Computed values

## ScBiS2 (scandium bismuth sulfide) (C2/c)
DFT-PBEsol results
mean distance from Bi to its 2 nearest neighbours: 2.757 Å

## Sr4Mg2Bi3P (Cm)
DFT (r2SCAN) results
mean distance from Bi to its 2 nearest neighbours: 2.986 Å
mean distance from P to its 2 nearest neighbours: 2.673 Å

## Ba4Zn2Bi3Sb (Cm)
hybrid DFT (HSE06) results
mean distance from Bi to its 2 nearest neighbours: 2.990 Å
mean distance from Sb to its 2 nearest neighbours: 2.825 Å